Compound  System  Functional  Remark  ΔE_B(Zn 1s, initial state) with respect to the pristine-film Zn average [eV]  Change in the atom's initial-state Zn 1s binding energy on introducing the defect [eV]
In-Zn-O in the amorphous phase (In:Zn at. ratio 1:5)  Zn atom (with a share of the trapped electrons; neighbours O at 1.98 and 1.99 Å; nearest metal Zn at 2.36 Å; 1.65 Å from the defect) at an O vacancy (charge 0; the missing O was bonded to 1 In and 3 Zn; nearest metals Zn at 1.6 Å, Zn at 2.1 Å, Zn at 2.3 Å, In at 2.6 Å and Zn at 3.3 Å)  r2SCAN  not checked against measurements; a learned potential made the glass; with the core hole its sign may differ  1.27  0.76
Ga-Zn-O in the amorphous phase (Ga:Zn at. ratio 1:5)  Zn atom (bonded to 4 O; 3.13 Å from the defect) at an O vacancy (charge 0; the missing O was bonded to 5 Zn; nearest metals Zn at 1.9 Å, Zn at 2.0 Å, Zn at 2.1 Å, Zn at 2.4 Å and Zn at 2.6 Å)  r2SCAN  not checked against measurements; a learned potential made the glass; with the core hole its sign may differ  0.32  0.07
amorphous In-Ga-Zn-O (In:Ga:Zn = 1:3:6)  Zn atom (bonded to 3 O; to 4 O without the defect; 2.08 Å from the defect) at an O vacancy (charge 0; the missing O was bonded to 1 Ga and 3 Zn; nearest metals Ga at 1.6 Å, Zn at 1.6 Å, Zn at 2.1 Å, Zn at 2.4 Å and Ga at 3.4 Å)  r2SCAN  not checked against measurements; a learned potential made the glass; with the core hole its sign may differ  0.83  0.85
In-Zn-O in the amorphous phase (In:Zn at. ratio 1:3)  Zn atom (bonded to 4 O; 3.41 Å from the defect) at interstitial H (charge +1; as a hydroxyl; nearest metals Zn at 2.3 Å, Zn at 2.4 Å, Zn at 2.5 Å, Zn at 2.8 Å and In at 3.3 Å)  r2SCAN  not checked against measurements; a learned potential made the glass; includes a lasting rearrangement of the glass; without the cell's charged background, about 0.2 eV higher per unit of positive charge; with the core hole its sign may differ  -0.83  -0.31